compound & case & method & remark & minimum energy thermochemically required for the reaction at 0 K [eV] \\
\hline
gas-phase ion-pair formation e⁻ + SiMe2(OEt)2 → SiMe2(OEt)⁺ + OEt⁻ + e⁻ & - & CCSD(T)//ωB97X-D3(BJ) & not checked against measurements & 9.52 \\
gas-phase dissociative ionization e⁻ + Zr(NCO)(NMe2)3 → Zr(NMe2)3⁺ + NCO + 2 e⁻ & - & ωB97M-V//ωB97X-D3(BJ) & not checked against measurements & 10.63 \\
gas-phase dissociative ionization e⁻ + NiF(iPr-amd) → Ni(iPr-amd)⁺ + F + 2 e⁻ & iPr-amd: N,N'-diisopropylacetamidinato & B2GP-PLYP-D3(BJ)//ωB97X-D3(BJ) & not checked against measurements & 10.88 \\
gas-phase dissociative ionization e⁻ + Ta(NMe2)5 → Ta(NMe2)4 + NMe2⁺ (rearranged) + 2 e⁻ & - & ωB97M-V//ωB97X-D3(BJ) & not checked against measurements & 8.59 \\